Simulation summary

| formula | space group | case | functional | remark | result |
|---|---|---|---|---|---|
| CaCu4Zn2(101) surface | I4/mmm | 7.8-Å-thick slab | r2SCAN meta-GGA | - | electronic DOS in a window of about ±0.2 eV centered on the Fermi energy 0.406 states/eV per atom |
| Au2AgZn(110) surface | P4/mmm | 8.5-Å-thick slab | r2SCAN+D3(BJ) | - | workfunction 4.58 eV |
| BaTiO3 | C2221 | Cs substituting for Ba (site 1 of 2), 1 in 6 | DFT (PBEsol) | - | total spin moment m_s of the cell 0.947 μB; largest atomic spin magnetic moment 0.301 μB |
| Cu2P | P4/nmm | (100) surface, 10.9 Å film | mBEEF | doubtful: it includes the strain energy of another functional's geometry | surface formation energy 0.65 J m⁻² |
| Sr3Mg2Al4(010) surface | C2/m | 9.6-Å-thick slab | r2SCAN meta-GGA | - | workfunction 3.25 eV |
| Ca2Pb(100) surface | Pnma | 14.7-Å-thick slab | HSEsol | - | E_vac − E_CBM 2.34 eV |
| ThSi2-type YSi2 | I41/amd | - | HSE06 hybrid DFT | - | electronic DOS in a window of about ±0.4 eV centered on the Fermi energy 0.346 states/eV per atom |
| Ta3MoSi2(110) surface | Fmm2 | 6.5-Å-thick slab | PET-OMat-S (machine-learned potential) | - | surface formation energy 2.37 J m⁻² |
| CdSiP2 chalcopyrite | - | point defect Bi_Cd, on 1 of 10 sublattice sites | r2SCAN meta-GGA | - | total spin moment m_s of the cell 0.926 μB; largest atomic spin magnetic moment 0.188 μB |
| ordered CrW0.5Mo0.5C2 | Pmm2 | point defect Ni_Cr (site 2 of 2), on 1 of 8 sublattice sites | DFT (PBEsol) | - | electronic DOS in a window of about ±0.4 eV centered on the Fermi energy 0.359 states/eV per atom |
| Zr5S2 | P-1 | neutral Zr-on-S antisite, 28-atom cell, S-rich | DFT (PBEsol) | - | formation energy 7.07 eV |
| SrNiSi3(100) surface | I4mm | 12.4-Å-thick slab | MACE-MPA-0 (machine-learned potential) | - | surface formation energy 0.93 J m⁻² |
| TaRh2(001) surface | Pnma | 4.1-Å-thick slab | DFT (PBEsol) | - | electronic DOS in a window of about ±0.2 eV centered on the Fermi energy 0.657 states/eV per atom |
| Ag8Cu(100) surface | P-1 | 9.4-Å-thick slab | r2SCAN meta-GGA | - | surface formation energy 1.11 J m⁻² |
| B11 TiAu | P4/nmm | Ag substituting for Au, 12.5% Ag | mBEEF | - | electronic DOS in a window of about ±0.4 eV centered on the Fermi energy 0.545 states/eV per atom |
| Y2C(001) surface | Fd-3m | 5.1-Å-thick slab | r2SCAN+SOC | - | electronic DOS in a window of about ±0.2 eV centered on the Fermi energy 0.637 states/eV per atom |
| Sc2Zr3N4 | P-3m1 | - | DFT-LDA | doubtful | electronic DOS in a window of about ±0.2 eV centered on the Fermi energy 0.393 states/eV per atom |
| Cs4TlBi3 | Pmm2 | neutral point defect F_i, 32-atom cell, chemical potentials of the pure elements | r2SCAN meta-GGA | - | formation energy -4.54 eV |
| La4CuO7 | C2/m | - | DFT (PBEsol) | - | E_form -3.01 eV atom⁻¹ |
| V6Au(10-10) surface | R-3 | 9.7-Å-thick slab | HSE06 hybrid DFT | - | electronic DOS in a window of about ±0.2 eV centered on the Fermi energy 0.701 states/eV per atom |
| Mg4AlTaO8 | F-43m | Hf substituting for Ta, 1 in 4 | MS-B86bl | - | computed largest gap near E_F 4.776 eV; computed electronic gap between occupied and empty levels 0.000 eV |
| CaRuO3 | - | (001) thin film, thickness ~8 Å, Se replacing the outermost O atoms | DFT-LDA | - | magnetic moment 0.07 μB/atom |
| Y3Cu2Al | P4/mmm | - | DFT (PBEsol) | - | lowest zone-center optical phonon frequency (negative if imaginary) 76.86 1/cm |
| BaAgAuS2 | C2/m | point defect Pb_Au, on 1 of 6 sublattice sites | DFT (PBEsol) | - | energy of substitution 0.76 eV |